Simulation summary

HSE gives ordered LaOCl$_{0.5}$Br$_{0.5}$ (P4mm) a formation energy of -3.29 eV atom⁻¹. PET-MAD-S 1.6 (machine-learned potential) predicts that AgSnGaF$_{6}$ (P312) has a volume of 15.3 Å³ per atom.